Computed values

Crystal  Space group  System  Theory  E_vac − E_CBM [eV]  expt.
α-WO3(100) surface  P4/ncc  terminated by a half layer of WO, with O beneath, from the bulk band edges  DFT-r2SCAN  7.21  WO3 (P21/c): electron affinity = 6.4 eV
palmierite-type Nb2Ba3O8(10-11) surface  R-3m  terminated by a half layer of Ba, with Ba and O beneath, from the bulk band edges  DFT-r2SCAN  -0.22  -
RhMgSr2O6(001) surface  I4/m  MgRhO4-terminated, with Sr2O2 beneath, from the bulk band edges  DFT-r2SCAN  5.51  -
Al2Sr2O5(110) surface  Ima2  terminated by a half layer of Al, with SrO beneath, from the bulk band edges  DFT-HSE06  0.02  -
dolerophanite (Cu2O5S)  -  (001) surface, O-terminated, with S beneath, from the bulk band edges  DFT-HSE06  6.32  -
FePO4-II(010) surface  -  terminated by a half layer of Fe, with 2 O beneath, from the bulk band edges  DFT-HSE06  6.53  -
FeB2O4(010) surface  P-1  O-terminated, with B beneath, from the bulk band edges  r2SCAN+U  3.00  -
ZnLi2SiO4(021) surface  P2_1/c  terminated by 2 Li, with 2 O beneath, from the bulk band edges  DFT-HSE06  1.47  -